Crystal	System	Theory	Remark	ΔEB(In 1s, initial state) with respect to the pristine-film In average [eV]	Initial-state indium 1s core-electron binding energy minus that of the same atom without the defect [eV]
amorphous InGaZnO4 (cooled at 270 K/ps)	In atom (bonded to 5 O; 3.36 Å from the defect) at an O vacancy holding one H (charge -1; as H on metal; the missing O was bonded to 2 In and 2 Zn; nearest metals Zn at 1.8 Å, In at 2.1 Å, Zn at 2.1 Å, In at 2.4 Å and Ga at 3.3 Å)	r2SCAN	not checked against measurements; a learned potential made the glass; it may ionize in a larger cell; metals trap two of the electrons, and in HSE06 such forms are almost never as stable as charge +1; without the cell's charged background, about 0.2 eV higher per unit of positive charge; with the core hole its sign may differ	-0.04	-0.05